amorphous SiO2 with 4.1 OH per nm², N atom (in C6H16NSi; bonded to 2 C and Si; accepting an H bond from O) of reacted SiH3(NiPr2) (split into C6H16NSi (on O) and H (on Si)), coverage 0.69 per nm² by r2SCAN+rVV10 (remark: one small patch, and a learned potential made the glass; the surface is metastable, as it has a lower form; other products may be lower) => distance from N to its nearest bonded C neighbour 1.49 Å, distance from N to its farthest bonded C neighbor 1.50 Å, d_N-Si 1.74 Å, length of the hydrogen bond accepted from oxygen, measured between H and the acceptor 1.76 Å, height above the topmost non-hydrogen atom of the adsorbate-free surface 0.9 Å